Simulation summary

* Ag2GaSbS4 [Pmn2_1, #31]: r²SCAN modulus of rigidity 16.6 GPa, Young's modulus E 44.5 GPa, Poisson's coefficient ν 0.34, D_calc 4.80 g/cm^3, bulk modulus 44.4 GPa, universal anisotropy 1.7
* Ca2VO4Cl [Pbcm, #57]: r²SCAN modulus of rigidity 36.9 GPa, Young's modulus E 92.9 GPa, Poisson's coefficient ν 0.26, D_calc 3.09 g/cm^3, bulk modulus 62.8 GPa, universal anisotropy 0.45 [measured: density = 3.07 g/cm³ (spodiosite type, orthorhombic, X-ray)]